Computed values

DFT-r2SCAN gives the 14 O atoms (those within 4 Å of the defect) at an O vacancy holding one H (charge -1; as H on metal; the missing O was bonded to 2 In and 1 Ga; nearest metals Ga at 1.6 Å, In at 1.7 Å, In at 2.4 Å, Zn at 3.3 Å and Zn at 3.7 Å) in amorphous In-Ga-Zn-O (In:Ga:Zn = 5:1:6) (remark: not checked against measurements; a learned potential made the glass; it may ionize in a larger cell; metals trap two of the electrons, and in HSE06 such forms are almost never as stable as charge +1; without the cell's charged background, about 0.2 eV higher per unit of positive charge) an average initial-state O 1s core-level binding energy shift relative to the same atoms in the defect-free structure of -0.12 eV.
DFT-r2SCAN gives the 10 O atoms (those within 4 Å of the defect) at interstitial H (charge -1; as H on metal; nearest metals Zn at 1.6 Å, Zn at 1.7 Å, Zn at 2.9 Å, Zn at 3.1 Å and Ga at 3.2 Å) in Ga-Zn-O in the amorphous phase (Ga:Zn at. ratio 1:2) (remark: not checked against measurements; a learned potential made the glass; usually not the lowest form at this charge; without the cell's charged background, about 0.2 eV higher per unit of positive charge) an average initial-state O 1s core-level binding energy shift relative to the same atoms in the defect-free structure of -0.19 eV.
DFT-r2SCAN gives the 14 O atoms (those within 4 Å of the defect) at an O vacancy holding one H (charge +1; as H on metal; the missing O was bonded to 3 Ga; nearest metals Ga at 1.9 Å, Ga at 2.1 Å, Ga at 2.4 Å, Ga at 3.4 Å and Ga at 3.6 Å) in In-Ga-O in the amorphous phase (In:Ga at. ratio 1:5) (remark: not checked against measurements; a learned potential made the glass; includes a lasting rearrangement of the glass; without the cell's charged background, about 0.2 eV higher per unit of positive charge) an average initial-state O 1s core-level binding energy shift relative to the same atoms in the defect-free structure of 0.16 eV.
DFT-r2SCAN gives the 12 O atoms (those within 4 Å of the defect) at an O vacancy (charge +2; the missing O was bonded to 2 Ga and 2 Zn; nearest metals Ga at 1.8 Å, Ga at 2.0 Å, Zn at 2.1 Å, Zn at 2.6 Å and Zn at 3.4 Å) in amorphous Ga-Zn oxide (Ga:Zn = 1:1) (remark: not checked against measurements; a learned potential made the glass; without the cell's charged background, about 0.2 eV higher per unit of positive charge) an average initial-state O 1s core-level binding energy shift relative to the same atoms in the defect-free structure of 0.34 eV.